Simulation summary

At the rev-vdW-DF2 level, Bi3 Cl2 Na1 O4 in #38 shows a formation energy of -1.50 eV per atom.
According to r²SCAN+rVV10, Sr2Ni intermetallic in #12 has a formation energy of 0.02 eV per atom.
At the r²SCAN+U level, Cr4 S8 Si1 in #216 shows a formation energy of -0.81 eV per atom.
At the r²SCAN+rVV10 level, hexagonal InGaO3 in #194 shows a formation energy of -2.02 eV per atom.
At the rev-vdW-DF2 level, I2 Se1 Y2 in #166 shows a formation energy of -1.59 eV per atom.
At the r²SCAN+rVV10 level, NbVO5 (niobium vanadium oxide) in #62 shows a formation energy of -2.73 eV per atom.
At the DFT (r2SCAN) level, Sr3Ga2O6 (strontium gallium oxide) in #166 shows a formation energy of -2.61 eV per atom.
According to DFT (r2SCAN), hcp elemental lithium has a formation energy of 0.00 eV per atom.
According to r²SCANh, P2 S6 Sr2 in #14 has a formation energy of -1.35 eV per atom.
At the DFT (r2SCAN) level, K3GaS3 in P21/c shows a formation energy of -1.32 eV per atom.
According to DFT (r2SCAN), Mg3Ga2S6 (magnesium gallium sulfide) in #146 has a formation energy of -1.25 eV per atom.
At the r²SCAN+rVV10 level, H3 O2 in #15 shows a formation energy of -0.86 eV per atom.
According to DFT-PBEsol, pyrochlore bismuth ruthenium oxide has a formation energy of -1.19 eV per atom.
According to r²SCAN+rVV10, BiScS3 (bismuth scandium sulfide) in #62 has a formation energy of -1.33 eV per atom.
At the DFT (r2SCAN) level, CdBeSe2 in Pna21 shows a formation energy of -0.83 eV per atom.
According to DFT (r2SCAN), tritin tetraoxide in #135 has a formation energy of -1.56 eV per atom.